First-principles data

ZrSSe (C2/m), +0.75% uniaxial strain along [010] / GFN1-xTB (tight binding) (remark: doubtful: it relaxed to a cell whose proportions differ from the given one's by over 8%) / minimum optical phonon frequency ω_min at the Γ point (imaginary modes negative): 52.15 cm-1
Mn4AuZn3 (P4/mmm) / MACE-MPA-0 (machine-learned potential) / minimum optical phonon frequency ω_min at the Γ point (imaginary modes negative): 72.28 cm-1
ZrSiC2 (P3m1) / PET-OMAD-S (machine-learned potential) / minimum optical phonon frequency ω_min at the Γ point (imaginary modes negative): 12.45 cm-1
hexagonal close-packed Ni, +1.6% uniaxial deformation along [1-100], cell otherwise fixed / MEAM (force field) / minimum optical phonon frequency ω_min at the Γ point (imaginary modes negative): 155.6 cm-1
Nb5CN4 (P-6m2) / MACE-MPA-0 (machine-learned potential) / minimum optical phonon frequency ω_min at the Γ point (imaginary modes negative): 80.00 cm-1
CdHgTe2 (P3m1), -3% axial strain in the [11-20] direction / Stillinger-Weber (force field) / minimum optical phonon frequency ω_min at the Γ point (imaginary modes negative): 44.81 cm-1
Y2ScInN4 (R3m) / DFT-PBEsol / minimum optical phonon frequency ω_min at the Γ point (imaginary modes negative): 91.34 cm-1 / orientationally averaged electronic relative permittivity εr,∞: 10.04 / n∞ (orientational average): 3.168
ZrSiO4 (F-43m) / DFT-PBE / minimum optical phonon frequency ω_min at the Γ point (imaginary modes negative): 43.25 cm-1
NaHgAs3O6 (R3) / DFT-PBEsol / minimum optical phonon frequency ω_min at the Γ point (imaginary modes negative): 53.93 cm-1 / orientationally averaged electronic relative permittivity εr,∞: 4.284 / n∞ (orientational average): 2.070
W2AlN3 (P-6m2) / SevenNet-0 (machine-learned potential) / minimum optical phonon frequency ω_min at the Γ point (imaginary modes negative): -25.88 cm-1
SnGe3 (P63mc), +1% biaxial strain in the (0001) plane, other dimensions held / GFN1-xTB (tight binding) / minimum optical phonon frequency ω_min at the Γ point (imaginary modes negative): 30.93 cm-1
WSe3 (P4/nmm) / PET-OMAD-S (machine-learned potential) / minimum optical phonon frequency ω_min at the Γ point (imaginary modes negative): -56.74 cm-1
A15 V3Si, (111) in-plane biaxial strain of +0.5% / DFT-PBEsol / minimum optical phonon frequency ω_min at the Γ point (imaginary modes negative): 98.77 cm-1
SiSn (P6_3mc) / DFT-PBE / minimum optical phonon frequency ω_min at the Γ point (imaginary modes negative): 45.51 cm-1
Si4GeC3 (P-43m) / PET-OMat-S (machine-learned potential) / minimum optical phonon frequency ω_min at the Γ point (imaginary modes negative): 202.0 cm-1
AlIn3As4 (P-43m) / DFT-PBEsol / minimum optical phonon frequency ω_min at the Γ point (imaginary modes negative): 48.02 cm-1